First-principles data

- diamond(111), with one H on each top C atom, reaction C-H* + MoO2Cl2 → C-MoO2Cl* + HCl (ligand exchange on a hydrogen-ended surface), 0.88 nm² surface cell: r2SCAN+rVV10 d_Mo-C (new bond, final state) 2.25 Å
- hydroxylated α-cristobalite SiO<sub>2</sub>(101) with 4.9 single silanols per nm², reaction O-Mo(NMe2)3* → O-Mo(NMe2)(NMeCH2)* + HNMe2 (hydrogen transfer between ligands; following O-H* + Mo(NMe2)4 → O-Mo(NMe2)3* + HNMe2; the grafted Mo is bonded to one O of the surface), 1.63 nm² surface cell: r2SCAN+rVV10 d_Mo-C (new bond, final state) 2.11 Å